Simulation summary

1. NaRh4Si3 in #123: DFT-r2SCAN formation energy -0.71 eV per atom
2. Li4Zn27TeO32 in #81: DFT-r2SCAN formation energy -1.60 eV per atom
3. TiHg in #129: DFT-r2SCAN formation energy -0.04 eV per atom
4. NaZn3GaSe5 in P212121: r2SCAN+rVV10 formation energy -0.86 eV per atom
5. Yb2HfTa2C5 in #10: DFT-r2SCAN formation energy -0.64 eV per atom
6. ThAgAsO in P4/nmm: DFT-r2SCAN formation energy -2.05 eV per atom
7. VCo3Si4 in #146: DFT-r2SCAN formation energy -0.36 eV per atom
8. 10H-silicon carbide in #156: DFT-HSE06 formation energy -0.28 eV per atom [lab value: SiC (phase not stated): formation enthalpy = -15 kcal/mol (298 K)]